First-principles data

Ir4CuPd5 in No. 10; DFT (r2SCAN); average distance from Pd to its 12 nearest neighbors: 2.731 Å; average distance from Cu to its 12 nearest neighbors: 2.718 Å
ScAgCuMg in No. 216; hybrid DFT (HSE06); elastic constant C44: 44.24 GPa; Poisson's ratio (Voigt–Reuss–Hill average): 0.318; longitudinal sound velocity v_l (polycrystalline): 4.612 km s⁻¹; transverse elastic wave velocity in the polycrystal: 2.385 km s⁻¹; Debye temperature from elastic wave velocities: 303.6 K
Ca2Ag in I4/mmm; BLYP; elastic constant C13: 22.58 GPa; elastic constant C33: 43.30 GPa; elastic constant C44: 18.28 GPa; Poisson's ratio (Voigt–Reuss–Hill average): 0.295; longitudinal sound velocity v_l (polycrystalline): 3.819 km s⁻¹; transverse elastic wave velocity in the polycrystal: 2.061 km s⁻¹
Ti2MoPt in No. 123; DFT (r2SCAN); N(E) within ~0.4 eV of E_F: 0.658 states/eV per atom; largest normal-mode wavenumber at the simulation cell's Brillouin-zone center: 323.5 cm-1